Computed values

SiO2(101) (α-cristobalite, OSiMe3: 2.4 nm⁻², OH: 2.4 nm⁻²), O atom (in OH; bonded to H, and to Si of the surface; donating an H bond to O) of reacted H2O2 (split into CH4O (with CH3 from the slab, with no bond to the surface) and OH (on Si)), coverage 0.61 × 10¹⁴ cm⁻² by r2SCAN ΔSCF on r2SCAN+rVV10 geometries (remark: not checked against measurements; one of several forms of this termination; other products may be lower) => O 1s core-electron binding energy shift (ΔCEBE) from the O with bonded neighbours H and O in H2O2 vapour -4.63 eV, initial-state part of the O 1s shift (relative to O bonded to H and O in gaseous H2O2) -2.97 eV, final-state (screening) part of the O 1s shift (relative to O bonded to H and O in gaseous H2O2) -1.66 eV
gas-phase dissociative electron attachment e⁻ + InEt2(hmds) → InEt(hmds) + C2H5⁻, hmds: bis(trimethylsilyl)amido by ωB97M-V//ωB97X-D3(BJ) (remark: not checked against measurements) => 0 K thermochemical threshold energy 2.76 eV
CH3C(O)OOH + SiH4 → CH3COOH + SiH3(OH) (in water), pure water as a continuum only, non-dissociated solutes at 1 mol/L by ωB97M-V/C-PCM//B3LYP-D4 (remark: checked against only a few measurements) => G(products) − G(reactants) at 25 °C -411.5 kJ/mol
diamond cubic silicon, substitutional N, 1×10²⁰ cm⁻³ neutral defects, each with 1 unpaired electron and nitrogen relaxed off-center by PBEsol (partly with r2SCAN force constants) + T-matrix and Boltzmann transport (remark: the same calculation in r2SCAN missed its lab check; leaves out scattering by the defect's spin or reorientation; from a small supercell, whose images affect the defect strongly; sensitive to a small gap between the defect's levels) => average phonon-defect scattering rate at 1 THz due to the mass difference only 0.0080 ns⁻¹, average phonon-defect scattering rate at 1.5 THz due to the mass difference only 0.042 ns⁻¹, average phonon-defect scattering rate at 2 THz due to the mass difference only 0.14 ns⁻¹, average phonon-defect scattering rate at 3 THz due to the mass difference only 1.4 ns⁻¹, average phonon-defect scattering rate at 4 THz due to the mass difference only 7.8 ns⁻¹, average phonon-defect scattering rate at 6 THz due to the mass difference only 22 ns⁻¹
dissociation of adsorbed SiCl2SiCl3 into adsorbed SiCl3 and SiCl2 on the Si-terminated TaSi2(10-12) surface by rev-vdW-DF2 => Si–Si separation in the transition state of the bond undergoing scission 2.54 Å, ν_imag of the transition state (magnitude, slab frozen) 56 1/cm, net adsorbate charge at the transition state from Bader analysis -0.70 e, ZPE correction to the forward barrier -0.03 eV
gaseous Ga(OAc)2⁺, singlet, cation of: bis(acetato)gallium by ωB97X-D3(BJ) => Hirshfeld partial charge on gallium 0.85 e, Hirshfeld charge on each acetato ligand 0.07 e
amorphous Ti80Si20, melt-quenched by DFT-PBEsol (remark: a learned potential made the glass) => separation of the closest pair of Si atoms 2.43 Å, separation of the closest Si–Ti pair 2.45 Å, separation of the closest pair of Ti atoms 2.35 Å
bare W(110), ordered monolayer of the thiol C12H10S (R-SH → RS* + ½ H2, R = biphenyl-4-yl), 3.54 molecules per nm², 1 per cell by r2SCAN+rVV10 on rev-vdW-DF2 geometries (remark: not checked against measurements) => reaction energy per molecule relative to the uncoated surface and gas-phase molecules (negative = favorable) -3.38 eV, work function Φ of the uncoated substrate 5.01 eV
amorphous InGaZnO4 of low density (5.53 g/cm³), H atom (of a hydroxyl; nearest O at 0.967 and 2.45 Å; its O has Zn at 2.05 Å (which has 5 O), In at 2.22 Å (6 O), In at 2.25 Å (6 O)) at interstitial H (charge +1; as a hydroxyl; nearest metals Zn at 2.6 Å, In at 2.7 Å, In at 2.8 Å, Ga at 3.2 Å and Ga at 3.2 Å) by HSE06 on r2SCAN geometries (remark: such values missed their lab check, which had only other elements; a learned potential made the glass; includes a lasting rearrangement of the glass) => nuclear quadrupole coupling constant C_Q of ²H 0.300 MHz, electric field gradient asymmetry parameter 0.01
δ-Ni3Sb, in the setting with a < b by DFT-HSE06 (remark: not checked against measurements; this method has a lower state, which isn't used) => Fermi surface area (both spin channels included) 36.1 Å⁻², average Fermi velocity 6.84 ×10⁵ m/s, electronic density of states at the Fermi energy, N(E_F) 0.458 states/(eV atom)
Mo (molybdenum) [Im-3m, no. 229], substitutional Zr on the Mo site at the maximum of the generalized stacking fault energy (GSFE) curve for 1/2[1-11] slip on the (110) plane by PBEsol on r2SCAN geometries (remark: not checked against measurements) => E_seg at the site nearest the fault plane, negative for binding -0.235 eV
gas-phase dissociative ionization e⁻ + GaH2(OiPr) → GaH(OiPr)⁺ + H + 2 e⁻ by CCSD(T)//ωB97X-D3(BJ) (remark: not checked against measurements) => 0 K thermochemical threshold energy 10.21 eV
bare Ru(0001) slab, bis(ethylcyclopentadienyl)ruthenium adsorbed on a full inhibitor layer of 3-hexyne (bound by hexyne → C6H9* + ½ H2; 3.2 per nm²), 1.57 nm² supercell, gas pressure 10 Pa by transition-state theory on rev-vdW-DF2//r2SCAN+rVV10 (remark: not checked against measurements; with estimated vibrations) => log10 of the fractional coverage of physisorbed or chemisorbed intact molecules in equilibrium with the gas at 250 °C, not counting reactions -8.8
aqueous Ge–Sn oxidation reaction between H2O2 and the GeH2(OH)–SnH3 molecular cluster model of GeSn, microsolvated by 3 additional waters, 1 mol/L etchant, concerted oxidation by LC-ωPBE-D3(BJ)/SMD//B3LYP-D4 (remark: this method missed its lab check; B3LYP-D4 and ωB97M-V disagree, so the saddle may be misplaced) => effective activation Gibbs energy at 25 °C (maximum rise above the lowest preceding minimum, reactants included) 181.2 kJ/mol, log10 of the Eyring rate constant per bond (s⁻¹) at 25 °C and 1 M etchant -19.0
gas-phase fragmentation of precursor ion [CH2FCF2]⁻ (a loose complex) to product ion [CF2]⁻ by neutral loss of CH2F, parent molecule: 1,1,2-trifluoroethyl radical by ωB97M-V//ωB97X-D3(BJ) (remark: not checked against measurements) => energy change on dissociation at 0 K 4.39 eV
oxygen vacancy (V_O) in amorphous indium gallium zinc oxide with In:Ga:Zn = 10:1:1, simulation cell of 177 atoms, sample ID 5 by HSE06 + transition-state theory with r2SCAN prefactors (remark: a learned potential made the glass; not checked against measurements) => log₁₀(D / cm² s⁻¹) in charge state +2 at 100 °C -18.7, log₁₀(D / cm² s⁻¹) in charge state +2 at 200 °C -15.4, log₁₀(D / cm² s⁻¹) in charge state +2 at 300 °C -13.3, log₁₀(D / cm² s⁻¹) in charge state +2 at 400 °C -11.8
zinc-blende indium(III) phosphide, Se substitutional on P, in the q = +1 charge state by DFT-PBEsol => nearest-neighbor Se–In distance (4 In atoms) 2.73 Å, Se–In stretching force constant for the 4 nearest In neighbors 3.2 eV/Å²
zinc-blende Si0.5Ge0.5, Si self-interstitial, an ordered alloy, charge -1, spin 1/2, about C1 symmetry, nucleus: Si with 4 Ge at 2.38 to 2.40 Å, 5.17 Å from the atom with the most spin, the lower in isotropic coupling's size of 2 such by DFT-HSE06 (remark: the state is in doubt; probably depends on the cell's size; the isotropic part lacks core polarization) => A_iso(²⁹Si) -41.4 MHz, ²⁹Si anisotropic hyperfine parameter b (with A∥ = a + 2b) -0.55 MHz
amorphous HfO2 with 6.7 OH per nm², reaction O-H* + Hf(NMe2)4 → O-Hf(NMe2)3* + HNMe2 (Hf(NMe2)4 = tetrakis(dimethylamido)hafnium) at a full inhibitor layer of pyrrole (bound by pyrrole + OH* → C4H4N* + H2O; 3.3 per nm²), 1.19 nm² cell, gas at 10 Pa by transition-state theory on rev-vdW-DF2//r2SCAN+rVV10 (remark: not checked against measurements; an unconfirmed saddle; one patch of a glass that a learned potential made; with estimated vibrations) => Arrhenius activation energy of the reaction from the adsorbed state at 250 °C 1.07 eV, log10 of the forward rate constant from the adsorbed state (s⁻¹) at 250 °C -2.6, log10 of the backward rate constant (s⁻¹) at 250 °C 12.2, log10 of the fraction of impinging molecules that react at 250 °C -14.7
a-SiN:H with 20 at.% H (Si44N62H26 model), reaction Si-H + H2O → Si-OH + H2 of one molecule with one Si-H bond, at one 1.48 Å Si–H bond selected for a low product energy, attacked Si coordinated by 1 H and 3 N, leaving H by 1 Si by rev-vdW-DF2 on r2SCAN+rVV10 geometries (remark: not checked against measurements; the glass is a bond-switching model) => E(pre-reaction complex) − E(empty glass) − E(free molecule) -0.65 eV
auricupride (AuCu3), DFT-r2SCAN optimised crystal structure by r2SCAN + Boltzmann transport with a constant mean free path (remark: this method missed its lab check; the mean Hall coefficient's sign depends on the scattering that is assumed; the bands' parts of the mean Hall coefficient nearly cancel, so unequal scattering could change even its sign) => weak-field ordinary Hall coefficient at 295 K -0.023 ×10⁻¹⁰ m³/C
polar Pca2₁ phase of Hf0.5Zr0.5O2 with 9.38 cat.% Sr and compensating vacancies on 4.69% of O sites, zero pressure, one Zr15Hf14Sr3O61 SQS by r2SCAN+rVV10 => orientationally averaged static dielectric constant, clamped cell 24.5, static dielectric constant along the long a axis at fixed strain 21.5, static dielectric tensor component ε_22 at constant strain 24.5, ε_cc(0) at fixed strain, c being the polar axis 27.5
Al-substituted rutile TiO2 (16-f.u. supercell, 2 Al_Ti, 1 oxygen vacancy), lowest arrangement found, (110) film at -2% biaxial strain, space group Fmm2, the ideal rutile cell's axes a ≤ b by DFT (LDA) (remark: not checked against measurements; the rutile cell can't hold a distortion that may lower it; for one orientation of the dopants; undoped rutile TiO2 comes out much too soft; includes local shifts around the defects) => mean Ti polar displacement ⟨u_a⟩ 0.011 Å, average b-axis polar displacement of titanium atoms 0.011 Å, average c-axis polar displacement of titanium atoms 0.000 Å
amorphous Ga-Zn oxide (Ga:Zn = 1:1), Zn atom (neighbours O at 1.85, 1.95 and 1.96 Å; nearest metal Ga at 3.01 Å; 2.14 Å from the defect) at an O vacancy (charge +1; the missing O was bonded to 1 Ga and 2 Zn; nearest metals Ga at 1.7 Å, Zn at 2.0 Å, Zn at 2.1 Å, Zn at 2.9 Å and Zn at 3.8 Å) by HSE06 on r2SCAN geometries (remark: not checked against measurements; a learned potential made the glass; the isotropic part lacks core polarization; this form is never the stable one in HSE06) => isotropic ⁶⁷Zn hyperfine coupling constant 2.2 MHz, ⁶⁷Zn hyperfine principal value (smallest in magnitude) -0.2 MHz, ⁶⁷Zn hyperfine principal value (intermediate in magnitude) -2.5 MHz, largest-magnitude ⁶⁷Zn A-tensor principal component 9.2 MHz
first transition state (TS1) for OH⁻ attack on GeCl(OH)2-OGeH3 (a cluster representing GeO2) leading to Ge–O bond rupture in water, 3 further explicit waters, etchant at 1 mol/L, associative path; at this point: Ge-O forms and 2 H transfers by ωB97M-V/SMD//B3LYP-D4 => WBI(Ge–O_leaving) 0.72, partial charge on the central Ge from IAO population analysis 1.58 e, leaving O atom charge (IAO) -0.92 e, bond order (Wiberg) of the nascent Ge–O bond 0.36
AlH(CH3)2 on Al-terminated RuAl(100) by rev-vdW-DF2 (remark: this method missed its lab check on binding energies) => free energy of adsorption with harmonic vibrational contributions at 200 °C and 10 Pa -0.55 eV, free energy of adsorption with harmonic vibrational contributions at 300 °C and 10 Pa -0.26 eV, free energy of adsorption with harmonic vibrational contributions at 400 °C and 10 Pa 0.03 eV
amorphous Si3N4, surface groups: 4.3 NH2/nm² + 4.3 NH/nm², reaction C2H3O2* + H* → AcOH at a full inhibitor layer of acetic acid (bound by AcOH + NH2* → C2H3O2* + NH3; 4.3 per nm²), slab cell with a surface area of 1.16 nm² by transition-state theory on ωB97M-V//r2SCAN+rVV10 (remark: r2SCAN+rVV10 missed its lab check on layers' densities and losses; a higher saddle may lie on the way; its edge-sharing tetrahedra may be unusually reactive; one patch of a glass that a learned potential made; the loss may only thin the layer; the saddle may be that of another motion; the slab has a lower form) => log10 of the net rate per site in s⁻¹ at 150 °C, ignoring competing reactions -31.4, log10 of the net rate per site in s⁻¹ at 250 °C, ignoring competing reactions -21.9, log10 of the net rate per site in s⁻¹ at 350 °C, ignoring competing reactions -15.5, log10 of the net rate per site in s⁻¹ at 450 °C, ignoring competing reactions -10.9
(41-51) twin boundary of WC-structured TaN by RPBE (remark: not checked against measurements; a lower structure may exist) => work of separation of the interface 2.32 J m⁻²
gaseous SnH3(SiMe3), name: trihydrido(trimethylsilyl)tin by ωB97X-D3(BJ) => Hirshfeld partial charge on tin 0.23 e, Hirshfeld atomic charge of each terminal H bound to the Sn centre -0.10 e, Hirshfeld charge on the trimethylsilyl ligand 0.07 e
NiZrP2 [P4/nmm, no. 129], DFT-r2SCAN optimised crystal structure by PBEsol + Boltzmann transport with a constant mean free path (remark: the same calculation in r2SCAN missed its lab check; a component's sign depends on the scattering that is assumed; so anisotropic that a polycrystal's value can lie far from the mean) => ordinary Hall coefficient for B ∥ a and ω_cτ ≪ 1 at 295 K (R_H < 0 for electrons) -0.802 ×10⁻¹⁰ m³/C, 295 K low-field ordinary Hall coefficient (B along c, electrons negative, holes positive) -3.87 ×10⁻¹⁰ m³/C, ordinary Hall effect (OHE) coefficient averaged over orientations at 295 K (weak field, negative for electrons) -1.82 ×10⁻¹⁰ m³/C
wurtzite Al0.67Sc0.33N(0001) capacitor with short-circuited Ir(111) electrodes, 8 cation planes thick, ordered alloy with zigzag chains of the rarer cation, fcc Ir strained to fit the film, abrupt single-domain model, at the interface that the polarization points away from by r2SCAN+rVV10 (remark: not checked against measurements) => 2D density of Al(film)···Ir(electrode) close contacts 14.5 per nm², length of the shortest contact between aluminum in the film and iridium in the electrode 2.83 Å, mean contact distance d(Al_film–Ir_electrode) 2.97 Å
gas-phase formation of SiH2IN(CH3)2 and H2 from SiH3N(CH3)2 and HI by protonolysis by transition-state theory with Eckart tunneling on r2SCAN-D4//ωB97X-D3(BJ) (remark: the same calculation in ωB97M-V missed its lab check on rates) => log10(k_∞/cm³ molecule⁻¹ s⁻¹) at 100 °C -26.0, log10(k_∞/cm³ molecule⁻¹ s⁻¹) at 200 °C -23.4, log10(k_∞/cm³ molecule⁻¹ s⁻¹) at 300 °C -21.6, log10(k_∞/cm³ molecule⁻¹ s⁻¹) at 400 °C -20.3